## Hf2Ni4ZnAl in P-3m1, (10-10) face, 10.5 Å thick layer
HSE06 results
average DOS within approximately ±0.2 eV of the Fermi level: 0.406 states/eV per atom

## Pd3In in Pmmn
r2SCAN results
average DOS within approximately ±0.2 eV of the Fermi level: 0.368 states/eV per atom